| compound | system | method | remark | atomic charge of the reacting N atom at the transition state from Bader analysis [e] | atomic charge of the reacting F atom at the transition state from Bader analysis [e] | atomic charge of the reacting H atom at the transition state from Bader analysis [e] |
|---|---|---|---|---|---|---|
| bare tetragonal W2N(001), of the β-Mo2N type | etch step *W + *NH2 + HF(g) → *W-F + NH3(g) (HF turning NH2 into NH3; once the site has reacted with 2 HF), lateral cell area of 1.46 nm² | r²SCAN+rVV10 | the surface is metastable, as it has a lower form | -1.34 | -0.76 | 0.66 |